Task: estimate the r2SCAN on r2SCAN+rVV10 geometries result for reacted CF2 (split into CF (on Mo) and F (on Mo)) on bare Mo(110) (coverage 0.89 per nm²) (remark: other products may be lower).
Answer: adsorbate-modified work function 4.85 eV